Compound  System  Method  Remark  Result
rutile TiO2  (110) film at +0.5% biaxial strain, space group Imma  r2SCAN+rVV10  not checked against measurements; its symmetry isn't settled  strain-induced energy change ΔE from the zero-stress state 2.8 meV per formula unit; mean in-plane stress (positive for tension) 2.6 GPa
SiHCl3 + N2H4 → SiHCl2NHNH2 + HCl (gas-phase protonolysis)  -  PW6B95-D3(BJ)//ωB97X-D3(BJ)  -  ΔH_rxn at 298 K 20.5 kJ/mol
amorphous mixed oxide of indium, gallium and zinc in the atomic proportions 4:2:3  O atom (of a hydroxyl; neighbours Zn at 2.00 Å (which has 4 O), In at 2.13 Å (6 O), In at 2.22 Å (6 O); H at 1.026 Å; 1.03 Å from the defect) at interstitial H (charge +1; as a hydroxyl; nearest metals Zn at 2.2 Å, Zn at 2.6 Å, In at 2.6 Å, In at 2.7 Å and In at 2.8 Å), 1 eV line broadening, absolute energy scale set by the measured peak of ZnO  LAK with a full core hole on r2SCAN geometries  such values missed their lab check; a learned potential made the glass  oxygen K-edge XAS onset (0.25 Mb cross-section threshold) 533.71 eV; O K-edge XAS intensity-weighted average energy (IWAE, 528–548 eV) 539.74 eV; energy position E_max of the only O K-edge XAS maximum 539.0 eV
Au (single atom) / free-standing pristine 1L 1T-HfSe2  adatom at its adsorption site, supercell with 48 sheet atoms  HSE06+rVV10 on r2SCAN+rVV10 geometries  the spin state depends on the k-mesh  highest occupied molecular orbital (HOMO) energy with respect to the vacuum on the atom's side of the sheet -5.05 eV; E_LUMO vs. vacuum level on the side with the atom -4.73 eV